GGA-PBEsol gives CoPt₆In in P4/mmm (remark: not the ground state) an a-axis lattice constant of 3.908 Å, a lattice constant c of 7.870 Å, a crystallographic density D_x of 18.57 g cm⁻³, a mean distance to the closest neighbouring atom of 2.715 Å, a minimum first-shell distance around Pt of 2.699 Å and a distance from platinum to the furthest atom in its first coordination sphere of 2.849 Å.

GGA-PBEsol gives K₂ZrTaN₆ in P4/mmm (P4/mmm order with 67% unlike pairs) an atomic volume of 14.8 Å^3/atom.

GGA-PBEsol predicts that Fe₆CGe₂ in P-62m has an aggregate shear-wave velocity V_S of 3.075 km/s and a Θ_D (elastic) of 465.9 K.

r²SCAN gives Sr₂Au₁₀AlGa in P-4m2 an atomic volume of 19.8 Å^3/atom.

GGA-PBEsol gives Pt2Ge in P63/mmc an atomic volume of 15.3 Å^3/atom.

rMS-RPBEl gives Ca₃Ag₂Al in P4/mmm an atomic volume of 26.6 Å^3/atom.

PET-MAD-S 1.6 (machine-learned potential) predicts that SrZrF6 in R-3 has a ΔH_f of -4.13 eV per atom.

GGA-PBEsol gives FeCo₃Ni₃ in I4mm an atomic volume of 10.5 Å^3/atom.

GGA-PBEsol gives La4RuAg3 in Pmm2 a crystallographic density D_x of 7.775 g cm⁻³, a mean distance to the closest neighbouring atom of 2.878 Å, an a-axis lattice constant of 3.988 Å, a unit cell dimension b of 4.823 Å, a lattice constant c of 10.88 Å and an avg. NN distance at the Ag site (9 neighbors) of 3.148 Å.

GGA-PBEsol gives HAlSO₅ in C2/c an electron effective mass m* of 0.49 m_0.

PET-OMat-S (machine-learned potential) predicts that MgCo₆GaC₂ in Fm-3m has a ΔH_f of -0.12 eV per atom.

r²SCAN predicts that In₄Al₂Sb₃As₃ in P-4m2 has a G_H of 28.53 GPa, an E_VRH of 72.84 GPa, an elastic stiffness constant C11 of 98.48 GPa, an elastic stiffness constant C12 of 23.66 GPa and an elastic stiffness constant C13 of 41.13 GPa.